Simulation summary

When a free-standing 2D crystal of tetragonal PuOI (space group P4/nmm) (2L) is calculated with HSE12s, the largest spin moment on one atom is 4.966 μB.
When the neutral point defect V_Br in hexagonal YHBrI (space group P6̄m2) (calculated in a cell of 32 atoms) is calculated with r²SCAN50 (remark: doubtful), the computed widest gap near the Fermi level is 3.219 eV.
When a (101̄0)-oriented surface of trigonal NbW₂ (space group P3̄m1) (11.7 Å thin film) is calculated with PET-MAD-S 1.6 (machine-learned potential), the surface energy is 3.39 J/m2.
We ran SevenNet-0 (machine-learned potential) on a neutral O vacancy in BaLaO (space group P4/nmm) (24-atom cell, from the pure elements) and found that its formation energy is 6.20 eV.
When a free-standing 2D crystal of monoclinic NbPtS₂Se₂ (space group Pm) (1-layer slab) is calculated with r²SCAN+D3(BJ)+SOC, the density of states within about 0.2 eV of the Fermi level is 0.577 states/eV per atom.
When a (100)-oriented surface of tetragonal B₅N₄P (space group I4̄) (6.0 Å thin film) is calculated with r²SCAN+D4, the electron affinity is 3.92 eV.
When the point defect Zr_Sc in trigonal Sc₂TiB₆ (space group P3̄1m) (1 out of 12) is calculated with r2SCAN meta-GGA, the substitution energy is -0.44 eV.
We ran HSE06 hybrid DFT on monoclinic SrHOBr (space group C2/m) and found that its computed band gap is 5.68 eV.
When a film with its surfaces parallel to the (110) planes of MgPd₂Cu (thickness of about 11 Å, with substitution of the outermost Cu by Mn) is calculated with r2SCAN meta-GGA, the computed band gap is 0.00 eV.
When the point defect Br_S (site 1 of 7) in trigonal Hf₂Zr₂S₇Se (space group P3m1) (1 out of 28) is calculated with r²SCAN+D3(BJ)-ATM (remark: doubtful), the net spin moment of the cell is 0.339 μB and the largest spin moment on one atom is 0.060 μB.
We ran HSE06 hybrid DFT on the neutral point defect S_Ti in tetragonal TiCu₃S₄ (space group I4̄2m) (32-site supercell, all Δμ = 0 relative to the elemental phases) (remark: doubtful: it includes the strain energy of another functional's geometry) and found that its formation energy is 5.34 eV.
When tetragonal Pb₂Sn₂TeS₃ (space group P4/mmm) is calculated with DFT (PBEsol), the volume is 26.8 Å³/atom.
When the point defect Ni_C in cubic SiC₂N₄ (space group Pn3̄m) (1 out of 16) is calculated with revPBE0 (remark: doubtful: the cell isn't fully relaxed), the computed widest gap near the Fermi level is 3.355 eV and the computed gap between filled and empty levels is 3.123 eV.
When Sc substituting for Mo (site 1 of 2) in TiMo2VS8 (space group P3m1) (1 in 6) is calculated with rVV10, the density of states within about 0.4 eV of the Fermi level is 0.387 states/eV per atom, the spin polarisation near the Fermi level is -12.53 %, the net spin moment of the cell is 2.575 μB and the largest spin moment on one atom is 0.837 μB.
We ran r2SCAN meta-GGA on the neutral point defect Ce_Ni in tetragonal CeNi₂Si₂ (space group I4/mmm) (25-site supercell, all Δμ = 0 relative to the elemental phases) and found that its formation energy is 3.20 eV.
We ran HSE06 hybrid DFT on a (0001)-oriented surface of hexagonal TaSn₂ (space group P6₂22) (12.3 Å thin film) and found that its density of states within about 0.2 eV of the Fermi level is 0.661 states/eV per atom.